First-principles data

Task: estimate the rVV10 result for an atomically thin sheet of FeGeOSe in Pca2_1, No. 29 (1 ML) (remark: not the ground state).
Answer: cleaving energy 0.49 J/m²

Task: estimate the HSE06+D3 result for an atomically thin sheet of HfZrS2Se2 in Cm, No. 8 (2-layer).
Answer: cleaving energy 0.24 J/m²

Q: What does HSE06+D3 give for an atomically thin sheet of RhClI2 in C2/m, No. 12 (2-layer)?
A: The cleaving energy is 0.16 J/m².

Q: What does r2SCAN+D3(BJ) give for a sheet of Hf2ZrS2Se4 in C2/m (1 layer)?
A: The cleaving energy is 0.33 J/m².

Q: What does r2SCAN+D3(BJ) give for a sheet of BiIn2Sb3Te9 in Cm (1 layer)?
A: The cleaving energy is 0.32 J/m².

Q: What does rVV10 give for a sheet of Sn2InSbTe5 in P21 (2 layers)?
A: The cleaving energy is 0.77 J/m².

Task: estimate the rVV10 result for a sheet of CrSeI in P21/m (2 layers).
Answer: cleaving energy 0.34 J/m²

Task: estimate the PET-OMAD-S+D3(BJ) (machine-learned potential) result for an atomically thin sheet of ScSbSe3 in P2_1/m, No. 11 (1 ML).
Answer: cleaving energy 0.55 J/m²